First-principles data

Be1 Ca2 O3 in Imm2, No. 44 | DFT (r2SCAN) (remark: without LO-TO splitting) | ω_max(Γ): 626 1/cm
KGaH2 in Cmcm | TM | formation energy: -0.2 eV/atom
Ti3MoCuNi in I4/mmm | DFT (r2SCAN) | lowest zone-center optical phonon frequency (negative if imaginary): -42.30 1/cm
O5 Pb2 W1 in C2/c, No. 15 | DFT (PBEsol) | formation energy: -1.7 eV/atom
Bi1 Cs1 F6 K1 Rb1 in R3, No. 146 | r2SCAN+D3(BJ)-ATM | highest phonon frequency at q = 0 for the cell used in the calculation: 448.0 1/cm
Co1 Ni2 Si3 Zr3 in P-62m, No. 189 | optB86b-vdW | electronic density of states near the Fermi level (within about 0.2 eV): 0.554 states/eV per atom
IrNiCu2 in P4mm | DFT (PBEsol) | mean atomic volume: 12 Å3/atom
Ca3 Mg1 O4 in P-43m, No. 215 | DFT (r2SCAN) | crystallographic density Dx: 2.694 g/cm^3 | mean nearest-neighbour distance: 2.110 Å | lattice parameter a: 5.047 Å | average of the 4 shortest interatomic distances from the Ca site: 2.242 Å
Cs1 Ir3 Rb2 S6 in Cm, No. 8, -1% equibiaxial strain in (001) | PET-MAD-S 1.6+D3(BJ) (machine-learned potential) | mean atomic volume: 21 Å3/atom
Al3 Nb2 Pt1 in Cmmm, No. 65, +2% (001) biaxial strain, out-of-plane dimension fixed | PET-OMAD-S (machine-learned potential) | elastic strain energy: 12.91 meV per atom | average in-plane stress (tensile positive): 6.466 GPa
BaZnInGa2 in Imm2 | DFT (r2SCAN) | formation energy: -0.4 eV/atom
bismuth antimonate in I41/a, No. 88 | DFT (r2SCAN) | hole effective mass (harmonic mean over directions): 1.426 m_e | highest phonon frequency at q = 0 for the cell used in the calculation: 714.5 1/cm
As1 Sb1 Se2 Te1 in Cm, No. 8 | r2SCAN+D3(BJ) | calculated energy band gap: 0.5 eV
PdPt2Bi2 in R-3m, +2% biaxial strain in the (0001) plane | DFT (r2SCAN) | electronic density of states near the Fermi level (within about 0.2 eV): 0.421 states/eV per atom | elastic strain energy: 8.562 meV per atom | average in-plane stress (tensile positive): 3.066 GPa
ordered SeIBr0.5Cl0.5 in P1, No. 1 | HSE06+D3(BJ) | calculated energy band gap: 1.6 eV
Ge3SnO6 in R-3 | DFT (r2SCAN) (remark: doubtful) | bulk modulus: 133 GPa
Ga1 Ta1 Y1 in P4/nmm, No. 129 | DFT (PBEsol) | lowest zone-center optical phonon frequency (negative if imaginary): 96.16 1/cm | ρab (phonon-limited, 300 K): 23.50 micro-ohm cm | phonon contribution to the c-axis resistivity at 300 K: 114.5 micro-ohm cm | electron-phonon coupling parameter: 0.306 | electron mean free path λ (300 K): 6.346 nm
Na5HBr3F in Cm | PBEsol+D3(BJ) | average electron effective mass: 0.76 m_e
Ca1 F1 H3 K2 in Immm, No. 71, -0.5% equibiaxial strain in (001) | DFT-LDA | elastic strain energy: 0.216 meV per atom | average in-plane stress (tensile positive): -0.406 GPa
Pb3 S2 Se4 Sn3 in P-3m1, No. 164 | DFT (PBEsol) | mean atomic volume: 26 Å3/atom
ordered Rb0.5K0.5MgSb in P4mm, No. 99 | DFT (PBEsol) (remark: doubtful) | mean clamped-ion dielectric constant: 7.757 | mean long-wavelength refractive index: 2.785
Ru1 V4 W1 in Cmmm, No. 65, -1% equibiaxial strain in (001) | DFT (r2SCAN) | longest W bond length in the first coordination shell: 2.612 Å | (001) out-of-plane strain: 0.905 %
ordered CdS0.2Te0.8 in Imm2, No. 44 | hybrid DFT (HSE06) | calculated energy band gap: 1.3 eV
I3 K2 Na1 in Immm, No. 71 | TASK | hole effective mass (harmonic mean over directions): 1.550 m_e
Ag1 Rb1 S4 Sb2 in C2, No. 5, in the RbKSb2S4 lattice | SG4 (remark: doubtful: a control may not isolate what it is meant to, or may not be quite as described) | calculated min. direct gap: 1.543 eV
Cd4 O1 Te3 in P-43m, No. 215 | DFT (PBEsol) | electronic density of states near the Fermi level (within about 0.4 eV): 0.334 states/eV per atom | Hill-averaged shear modulus GH: 9.78 GPa | isotropic Young's modulus in the Voigt–Reuss–Hill (VRH) scheme: 27.58 GPa | highest phonon frequency at q = 0 for the cell used in the calculation: 329.1 1/cm | mixing enthalpy with respect to F-43m CdTe and F-43m CdO: 112.1 meV per atom | Hill-averaged Poisson ratio: 0.410
SrIr2In2 in I4/mmm | hybrid DFT (HSE06) | lowest zone-center optical phonon frequency (negative if imaginary): 84.08 1/cm
Cu2CdSnSeTe3 in Cm | MACE-MPA-0 (machine-learned potential) | formation energy: -0.3 eV/atom
ordered Sn0.8Ge0.2Se0.2Te0.8 in R3m, No. 160 | r2SCAN+rVV10 | formation energy: -0.3 eV/atom
Ag2 Ba1 Ga2 in I4/mmm, No. 139 | DFT (r2SCAN) | lowest zone-center optical phonon frequency (negative if imaginary): 34.56 1/cm
ordered Sr0.5Ca0.5Hg2 in Cm, No. 8 | PET-OMAD-S (machine-learned potential) | mean atomic volume: 26 Å3/atom
Al1 As2 In2 Sb1 in I-4m2, No. 119, P = 6 GPa | mBEEF | mean atomic volume: 26 Å3/atom